First-principles data

Calculations on the point defect Sb_{P} in Y2VPO8 in I-4m2 (1 out of 4) with r²SCAN yield a ΔE_sub of 5.21 eV.
Calculations on the point defect W_{Zr} in ZrRuRhGa in F-43m (1 out of 8) with r²SCAN yield an electronic density of states near the Fermi level (within about 0.4 eV) of 0.398 states/eV per atom.
With PET-OMat-S (machine-learned potential), we obtain for the (11-20) surface of V4GeSiN2 in P-6m2 (7.3 Å slab) a surface energy of 1.91 J/m².
Calculations on the point defect Sn_{Hf} (10-fold site) in Hf3Te2 in I4/mmm (1 out of 15) with HSE06+D3(BJ) yield a ΔE_sub of 0.64 eV.
Calculations on the (010) surface of PtPdTeSe3 in Pc (18.0 Å slab) with r²SCAN (remark: doubtful: it includes the strain energy of another functional's geometry) yield a surface energy of 0.72 J/m².
With HSE, we obtain for the neutral point defect V_{Br} (4-fold site) in Na2HgBr4 in Cmmm (28-atom supercell, referenced to the pure elements) (remark: doubtful: it includes the strain energy of another functional's geometry) a formation energy of 2.51 eV.
With mTASK, we obtain for the (101) surface of Ti4CoSn in P4/mcc (8.0 Å slab) an electronic density of states near the Fermi level (within about 0.2 eV) of 0.823 states/eV per atom.
Calculations on the (001) surface of NpB12 in Fm-3m (11.1 Å slab) with r²SCAN yield an electronic density of states near the Fermi level (within about 0.2 eV) of 0.160 states/eV per atom, a spin polarization around the Fermi energy of -27.52 % and a highest spin magnetic moment among all atomic sites of 3.307 μ_B.
Calculations on the (11-20) surface of RbSnInCl6 in P312 (7.0 Å slab) with r²SCAN yield a computed electronic band gap of 3.95 eV.
With r²SCAN, we obtain for the point defect Se_{S} (site 1 of 3) in Ge2Sb4S3Te5 in Cm (1 out of 9) (remark: doubtful: it includes the strain energy of another functional's geometry) a ΔE_sub of 0.00 eV.
Calculations on the point defect Pb_{Ti} (site 2 of 2) in Ti4MnSe8 in R-3m (1 out of 16) with GGA-PBEsol (remark: doubtful) yield a spin polarization around the Fermi energy of -1.07 % and a net spin magnetization integrated over the cell of 16.85 μ_B.
Calculations on the (100) surface of Fr2VOF5 in I4mm (12.7 Å film) with HSE yield a ⟨dNN⟩ of 2.083 Å, a geometric slab thickness excluding atomic radii of 12.06 Å and a minimum atomic pair distance r_min of 1.589 Å.
Calculations on the point defect Si_{P} in NaHgPO4 in Cmcm (1 out of 4) with HSE (remark: doubtful: it includes the strain energy of another functional's geometry) yield a ΔE_sub of 2.08 eV.
With r²SCAN, we obtain for Si substituting for B in Be2BO3F in R-3c (1 in 6) (remark: doubtful) a computed largest spacing between adjacent energy levels near the Fermi level of 2.610 eV.
With MACE-MPA-0 (machine-learned potential), we obtain for the neutral point defect Ti_{Ir} in TiIr4Zn2Ga in P4/mmm (32-atom supercell, referenced to the pure elements) a formation energy of 0.34 eV.
Calculations on the neutral point defect V_{Rb} (10-fold site) in RbSO2H in C2/m (40-atom simulation cell) with r²SCAN yield a net spin magnetization integrated over the cell of 1 μ_B and a highest spin magnetic moment among all atomic sites of 0.295 μ_B.
With HSE, we obtain for the (010) surface of Ba5Bi2O2 in C2/m (11.1 Å slab) a ⟨dNN⟩ of 2.698 Å, a geometric slab thickness excluding atomic radii of 8.870 Å and a minimum atomic pair distance r_min of 2.383 Å.
Calculations on the (110) surface of MnRh2Ga in Fm-3m (6.3 Å slab) with r²SCAN yield a ⟨dNN⟩ of 2.554 Å, a geometric slab thickness excluding atomic radii of 4.401 Å and a minimum atomic pair distance r_min of 2.492 Å.
With HSE, we obtain for the (11-20) surface of RbTlS in P3m1 (6.4 Å film) a ⟨dNN⟩ of 2.858 Å, a geometric slab thickness excluding atomic radii of 4.773 Å and a minimum atomic pair distance r_min of 2.624 Å.
Calculations on the neutral point defect Si_{P} in La6SiP2S3 in C2/m (36-atom supercell, referenced to the pure elements) with HSE (remark: doubtful: it includes the strain energy of another functional's geometry) yield a formation energy of 2.19 eV.
Calculations on the point defect Sb_{As} in YPdAs in P4/nmm (1 out of 8) with GGA-PBEsol yield an electronic density of states near the Fermi level (within about 0.4 eV) of 0.186 states/eV per atom.
Calculations on BaZrPd2Sb2 in P-3m1 with GGA-PBEsol (remark: without LO-TO splitting) yield a top zone-centre optical mode of 173 1/cm.
With r²SCAN, we obtain for the (100) surface of PtSnTe in Pca21 (9.7 Å slab) a computed electronic band gap of 0.00 eV.
Calculations on the (100) surface of AgCuIn2Te4 in I-42m (12.6 Å slab) with GGA-PBEsol yield an IP of 5.07 eV.
With HSE, we obtain for the (100) surface of K2MgGeS4 in I-42m (11.4 Å film) a CBM depth below vacuum of 2.72 eV.
With SevenNet-0+D3(BJ) (machine-learned potential), we obtain for the point defect P_{Ga} in zinc-blende GaAs (1 out of 16) a ΔE_sub of 1.25 eV.
With HSEsol, we obtain for the (010) surface of Hf2CoAu in P21/m (6.2 Å slab) an electronic density of states near the Fermi level (within about 0.2 eV) of 0.599 states/eV per atom.
With WC, we obtain for the neutral point defect La_{Ba} in BaLa2O4 in Cmcm (28-atom supercell, referenced to the pure elements) (remark: doubtful: it includes the strain energy of another functional's geometry) a formation energy of 0.06 eV.
With HSEsol, we obtain for the (11-20) surface of Sr2PdCuAs2 in P-6m2 (8.4 Å film) an electronic density of states near the Fermi level (within about 0.2 eV) of 0.262 states/eV per atom.
With GW (G₀W₀@r²SCAN), we obtain for the neutral point defect V_{Be} in BeInAlSe4 in I-4 (56-atom simulation cell) a computed largest spacing between adjacent energy levels near the Fermi level of 1.783 eV and a computed HOMO-LUMO gap of 1.783 eV.
Calculations on Al2In3NAs3Sb in Cm with r²SCAN yield an excess enthalpy over a mechanical mixture of Cm Al5NAs3Sb and Cm In5NAs3Sb of -53.58 meV atom⁻¹.
With PET-OMAD-S (machine-learned potential), we obtain for CaLaPd4Ga2 in P-6m2 a lowest Γ-point phonon frequency excluding acoustic modes (imaginary reported as negative) of 48.54 1/cm.